magnesium zinc oxide (MgZnO2) (C2/m) (uniaxial [010] strain of +3%, laterally clamped) was studied in r²SCAN+D3(BJ)-ATM, where its E_strain equals 8.500 meV atom⁻¹ and its uniaxial tensile stress (negative in compression) equals 9.218 GPa.
Within PBE+D3(BJ), Cd2SeTe (P3m1) (ε_biax = +1.6% in the (0001) plane) is found to have an E_strain of 3.502 meV atom⁻¹ and a mean in-plane normal stress in the tension-positive convention of 1.096 GPa.
A free-standing 2D crystal of MoSSe3Te2W2 (both in-plane lattice constants changed by +0.75%) was studied in CHGNet 0.3.0+D3(BJ) (machine-learned potential), where its E_strain equals 1.078 meV atom⁻¹ and its mean normal membrane stress (tension positive) equals 0.765 N/m.
Within PET-OMat-S (machine-learned potential), the Fe-Co compound Fe5Co2 (Fmmm) (ε_biax = +1.2% in the (001) plane) is found to have an E_strain of 3.066 meV atom⁻¹ and a mean in-plane normal stress in the tension-positive convention of 3.506 GPa.
hexagonal-diamond Ge (P63/mmc) (+3.6% biaxial strain in the (10-10) plane) was studied in DFT-HSE06 (remark: doubtful: it includes the strain energy of another functional's geometry), where its E_strain equals 30.62 meV atom⁻¹.
Within CHGNet 0.3.0 (machine-learned potential), Br3Li6N (I4/m) (uniaxially strained by -3% along [100]) is found to have an E_strain of 0.628 meV atom⁻¹ and a uniaxial tensile stress (negative in compression) of -0.428 GPa.
yttrium scandium indium nitride (YScIn2N4) (Cm) (ε_biax = -2% in the (100) plane) was studied in DFT-r2SCAN, where its E_strain equals 13.97 meV atom⁻¹ and its mean in-plane normal stress in the tension-positive convention equals -8.644 GPa.
Within DFT-PBE, W3MoO12 (P4mm) (-0.8% biaxial strain in the (001) plane) (remark: doubtful) is found to have an E_strain of 2.432 meV atom⁻¹.
lithium lanthanum vanadium oxide (LiLaV2O7) (I-4m2) (uniaxially strained by +2% along [110]) was studied in DFT-r2SCAN, where its E_strain equals 3.106 meV atom⁻¹ and its uniaxial tensile stress (negative in compression) equals 4.048 GPa.
SiO2 (P6222) (-3% biaxial strain in the (10-10) plane) was studied in MACE-MPA-0 (machine-learned potential), where its E_strain equals 16.98 meV atom⁻¹ and its mean in-plane normal stress in the tension-positive convention equals -6.498 GPa.
RbSbF6 (R-3) (+2.4% biaxial strain in the (10-10) plane, other dimensions held) was studied in DFT-PBEsol, where its E_strain equals 0.158 meV atom⁻¹ and its mean in-plane normal stress in the tension-positive convention equals 0.655 GPa.
the Ag-Ga-Bi compound Ag6GaBi (Pmm2) (ε_biax = -2.25% in the (001) plane) was studied in DFT-PBE (remark: doubtful), where its E_strain equals 5.750 meV atom⁻¹.